First-principles data

r2SCAN+rVV10 gives antipolar orthorhombic (Pbca) Hf0.5Zr0.5O2 with Si on 6.25% of the cation sites (clamped to the polar phase's (001) plane at +2% biaxial strain, in its own lowest orientation, one quasi-random Hf15Zr15Si2O64 cell) an effective CN of Si of 3.9, an average first-shell bond length of Si of 1.677 Å, an effective CN of Hf of 6.7, an average first-shell bond length of Hf of 2.145 Å, an effective CN of Zr of 6.6 and an average first-shell bond length of Zr of 2.156 Å.
r2SCAN+rVV10 predicts that 12.5 cat% Si-doped t-HfO2 (P42/nmc) with dopants filling, one after another, neighboring cation layers normal to the polar-phase a axis (variable-cell relaxation to zero stress, Hf28Si4O64 supercell) (remark: the tetragonal cell is distorted, and is tetragonal only on average) has an effective CN of Si of 4.0, an average first-shell bond length of Si of 1.657 Å, an effective CN of Hf of 6.6, an average first-shell bond length of Hf of 2.130 Å, an effective CN of O of 2.8 and an average first-shell bond length of O of 2.009 Å.
r2SCAN+rVV10 gives m-phase HfO2 (P21/c) with a silicon content of 6.25% of all cations (epitaxially strained to the (111) plane of the polar phase at 0% biaxial strain, in its own lowest-energy orientation, single Hf30Si2O64 SQS) (remark: the monoclinic phase is strongly distorted) an effective CN of Si of 4.8, an average first-shell bond length of Si of 1.745 Å, an effective CN of Hf of 6.1, an average first-shell bond length of Hf of 2.108 Å, an effective CN of O of 2.9 and an average first-shell bond length of O of 2.067 Å.
r2SCAN+rVV10 gives Si-doped tetragonal HfO2 (P42/nmc) with 18.8% of the cation sites substituted (zero stress, one Hf26Si6O64 special quasirandom structure (SQS)) (remark: the tetragonal cell is distorted, and is tetragonal only on average) an effective CN of Si of 4.2, an average first-shell bond length of Si of 1.684 Å, an effective CN of Hf of 6.3, an average first-shell bond length of Hf of 2.115 Å, an effective CN of O of 2.5 and an average first-shell bond length of O of 1.958 Å.
r2SCAN+rVV10 predicts that Hf0.5Zr0.5O2 in the orthorhombic Pbcn structure with 12.5% Si substitution on the cation sublattice (zero stress, one Hf14Zr14Si4O64 special quasirandom structure (SQS)) has an effective CN of Si of 5.5, an average first-shell bond length of Si of 1.792 Å, an effective CN of Hf of 5.8, an average first-shell bond length of Hf of 2.085 Å, an effective CN of Zr of 6.4 and an average first-shell bond length of Zr of 2.134 Å.